Simulation summary

HSE06 hybrid DFT predicts that a neutral Ge vacancy in Ba2GeTe5 in Cm (32-atom cell) has a density of states within about 0.4 eV of the Fermi energy of 0.110 states/eV per atom.
AM05 gives a substitutional Sb impurity at the W site in hexagonal C1 N3 Nb1 W3 in P-6m2, hexagonal (1 of 9 replaced) a density of states within about 0.4 eV of the Fermi energy of 0.350 states/eV per atom.
optB88-vdW gives hexagonal Ba1 Ge4 Pd6 in P-6m2, hexagonal a density of states within about 0.4 eV of the Fermi energy of 0.445 states/eV per atom.
HSE06 hybrid DFT gives Cd substituting for Ru in RuSn2 in I4/mcm (1 in 8) a density of states within about 0.4 eV of the Fermi energy of 0.355 states/eV per atom.
HSEsol gives orthorhombic C8 Gd1 Ti7 in Fmmm, orthorhombic (pair in the close arrangement) a density of states within about 0.4 eV of the Fermi energy of 0.162 states/eV per atom, a spin polarisation near the Fermi level of 0.89 %, a total spin moment per cell of 13.84 μB and a maximum site-projected spin moment of 6.898 μB.
DFT (PBEsol) predicts that a substitutional K impurity at the Sr site in tetragonal Al6 Sr1 Zn2 in P4/mmm, tetragonal (1 of 4 replaced) has a density of states within about 0.4 eV of the Fermi energy of 0.415 states/eV per atom.
DFT (PBEsol) predicts that orthorhombic As1 Fr8 Pd4 Sb3 in Imm2, orthorhombic has a density of states within about 0.4 eV of the Fermi energy of 0.646 states/eV per atom and a mixing enthalpy with respect to Amm2 Fr2PdAs and Amm2 Fr2PdSb of 6.239 meV atom⁻¹.
HSE06 hybrid DFT predicts that Sc4O in Pm-3m has a density of states within about 0.4 eV of the Fermi energy of 1.166 states/eV per atom.
r2SCAN meta-GGA gives triclinic Ge2 Sb1 Te4 in P-1, triclinic a density of states within about 0.4 eV of the Fermi energy of 0.330 states/eV per atom.
OFR2 predicts that a substitutional C impurity at the O site (6-fold site) in orthorhombic Cu2 O3 Sr1 in Cmmm, orthorhombic (x_C = 5.56%) has a density of states within about 0.4 eV of the Fermi energy of 0.390 states/eV per atom.
r2SCAN meta-GGA predicts that a neutral vacancy on the C sublattice (next to 6 Nb) in rhombohedral C2 Nb1 Ta1 in R-3m, rhombohedral (supercell of 32 atoms) has a density of states within about 0.4 eV of the Fermi energy of 0.339 states/eV per atom.
DFT (PBEsol) gives tetragonal Ga2 Mg1 Pd4 Sc1 in P4/mmm, tetragonal a density of states within about 0.4 eV of the Fermi energy of 0.468 states/eV per atom.
r2SCAN meta-GGA gives hexagonal Al2 Ni1 Pt1 Ti2 in P-6m2, hexagonal a density of states within about 0.4 eV of the Fermi energy of 0.761 states/eV per atom.
vdW-DF3-opt2 gives monoclinic O1 Si10 Sr10 in C2/m, monoclinic a density of states within about 0.4 eV of the Fermi energy of 0.332 states/eV per atom.
DFT-LDA predicts that a neutral Mg antisite on the Ga site (site 1 of 2) in tetragonal Ga6 Mg1 Zr1 in P4/mmm, tetragonal (supercell of 32 atoms) has a density of states within about 0.4 eV of the Fermi energy of 0.382 states/eV per atom.
DFT (PBEsol) predicts that a neutral Co vacancy (12-fold site) in Co7P4 in P-6m2 (33-atom cell) has a density of states within about 0.4 eV of the Fermi energy of 0.841 states/eV per atom, a total spin moment per cell of 0.000 μB and a maximum site-projected spin moment of 0.000 μB.